Simulation summary

a Pt(001) slab (film thickness 6.0 Å) was studied in rVV10, where its DOS within ~0.2 eV of E$_{F}$ equals 1.895 states/eV per atom.

a hexagonal Laves phase HfAl$_{2}$(10$\bar{1}$0) slab (film thickness 13.5 Å) was studied in r²SCAN, where its DOS within ~0.2 eV of E$_{F}$ equals 0.381 states/eV per atom.

A (001)-oriented surface of wilkmanite (Ni$_{3}$Se$_{4}$) (C2/m) (film thickness 5.3 Å) was studied in PBE, where its DOS within ~0.2 eV of E$_{F}$ equals 0.826 states/eV per atom.

Cu was studied in PW91, where its DOS within ~0.2 eV of E$_{F}$ equals 0.290 states/eV per atom and its average band velocity magnitude at E$_{F}$ equals 11.34 10⁵ m/s.

A 2D sheet of orthorhombic WMoTe$_{4}$ (Pmn2$_{1}$) (2 ML) was studied in rVV10, where its DOS within ~0.2 eV of E$_{F}$ equals 0.234 states/eV per atom.

WCSe (Pmn21) was studied in PBE+D3(BJ), where its DOS within ~0.2 eV of E$_{F}$ equals 0.343 states/eV per atom.

Within optB88-vdW, a tetragonal AlWMo(100) slab (I4mm) (film thickness 8.1 Å) is found to have a DOS within ~0.2 eV of E$_{F}$ of 0.799 states/eV per atom.

a rhombohedral TiNiSi$_{4}$(11$\bar{2}$0) slab (R$\bar{3}$m) (film thickness 7.3 Å) was studied in PBEsol, where its DOS within ~0.2 eV of E$_{F}$ equals 0.472 states/eV per atom.

orthorhombic LaAu (Cmcm) was studied in PBEsol, where its DOS within ~0.2 eV of E$_{F}$ equals 0.725 states/eV per atom and its average band velocity magnitude at E$_{F}$ equals 4.359 10⁵ m/s.

Within PBE, a fcc Ru(111) slab (film thickness 10.9 Å) is found to have a DOS within ~0.2 eV of E$_{F}$ of 1.304 states/eV per atom.

Within PBEsol, orthorhombic RuPt (Pmn2$_{1}$) is found to have a DOS within ~0.2 eV of E$_{F}$ of 1.193 states/eV per atom.

Within LDA, a 2D sheet of monoclinic HfVTe$_{4}$ (P2/m) (layer count 1) is found to have a DOS within ~0.2 eV of E$_{F}$ of 0.596 states/eV per atom, a spin polarisation near the Fermi level of 63.96 % and a highest spin moment of any atom of 1.308 μB.

a rhombohedral ZrTaC$_{2}$(10$\bar{1}$0) slab (R$\bar{3}$m) (film thickness 5.6 Å) was studied in PBEsol, where its DOS within ~0.2 eV of E$_{F}$ equals 0.552 states/eV per atom.

The (11-20) surface of FeCoNi (P3m1) (5.0 Å film) was studied in PBE, where its DOS within ~0.2 eV of E$_{F}$ equals 1.238 states/eV per atom, its spin polarisation near the Fermi level equals -70.22 % and its highest spin moment of any atom equals 2.939 μB.

The (001) surface of Pd (Fm-3m) (3.9 Å film) was studied in LDA+SOC, where its DOS within ~0.2 eV of E$_{F}$ equals 1.984 states/eV per atom.

Within r²SCAN, the (101) surface of RuNiSi4 (P4/mmm) (9.5 Å film) is found to have a DOS within ~0.2 eV of E$_{F}$ of 0.490 states/eV per atom.

a half-Heusler YAuPb(110) slab (film thickness 11.9 Å) was studied in rev-vdW-DF2, where its DOS within ~0.2 eV of E$_{F}$ equals 0.479 states/eV per atom.

Within optB86b-vdW, a rock-salt InN(110) slab (Fm$\bar{3}$m) (film thickness 8.2 Å) is found to have a DOS within ~0.2 eV of E$_{F}$ of 0.239 states/eV per atom.

a B2 NiAl(110) slab (film thickness 22.3 Å) was studied in PBEsol, where its DOS within ~0.2 eV of E$_{F}$ equals 0.440 states/eV per atom.

a tetragonal TiTaC$_{2}$(110) slab (P4/mmm) (film thickness 8.8 Å) was studied in PBE, where its DOS within ~0.2 eV of E$_{F}$ equals 0.251 states/eV per atom.

The (11-20) surface of HfMoN2 (P-6m2) (8.9 Å film) was studied in PBE, where its DOS within ~0.2 eV of E$_{F}$ equals 0.456 states/eV per atom.

an alpha-Sc(10$\bar{1}$0) slab (film thickness 17.2 Å) was studied in r2SCAN+rVV10, where its DOS within ~0.2 eV of E$_{F}$ equals 1.806 states/eV per atom.

A 2D sheet of monoclinic ScNbSe$_{4}$ (P2/m) (2 ML) was studied in rVV10, where its DOS within ~0.2 eV of E$_{F}$ equals 0.174 states/eV per atom.

Within PBEsol, a tetragonal TiNbN$_{2}$(001) slab (I4$_{1}$/amd) (film thickness 6.4 Å) is found to have a DOS within ~0.2 eV of E$_{F}$ of 0.500 states/eV per atom.

a tetragonal YB$_{4}$(100) slab (P4/mbm) (film thickness 7.0 Å) was studied in PBE (remark: doubtful), where its DOS within ~0.2 eV of E$_{F}$ equals 0.175 states/eV per atom.

A 2D sheet of monoclinic HfVSe$_{4}$ (P2/m) (layer count 1) was studied in PBE+D3(BJ), where its DOS within ~0.2 eV of E$_{F}$ equals 0.431 states/eV per atom, its spin polarisation near the Fermi level equals 76.95 % and its highest spin moment of any atom equals 1.205 μB.

A (111) surface slab of ScPt$_{3}$ (thickness ~9 Å, La replacing the outermost Sc atoms) was studied in PBE, where its DOS within ~0.2 eV of E$_{F}$ equals 0.896 states/eV per atom.

Within r²SCAN, Sm2O2Te (I4/mmm) is found to have a DOS within ~0.2 eV of E$_{F}$ of 1.180 states/eV per atom, a spin polarisation near the Fermi level of 90.77 % and a highest spin moment of any atom of 4.942 μB.

Within optB88-vdW, a 2D sheet of monoclinic TaSnS$_{4}$ (P2/m) (3 ML) is found to have a DOS within ~0.2 eV of E$_{F}$ of 0.390 states/eV per atom.

Within PBEsol, the (110) surface of Ti2ZnSi (Pmmm) (4.5 Å film) is found to have a DOS within ~0.2 eV of E$_{F}$ of 1.166 states/eV per atom.

A (111) surface slab of Ni$_{3}$Fe (thickness ~8 Å, Pt replacing the outermost Ni atoms) was studied in PBEsol (remark: doubtful), where its DOS within ~0.2 eV of E$_{F}$ equals 0.910 states/eV per atom, its spin polarisation near the Fermi level equals -31.06 % and its highest spin moment of any atom equals 3.033 μB.

a L12 Pt$_{3}$Zn(111) slab (Pm$\bar{3}$m) (film thickness 8.9 Å) was studied in PW91, where its DOS within ~0.2 eV of E$_{F}$ equals 0.954 states/eV per atom.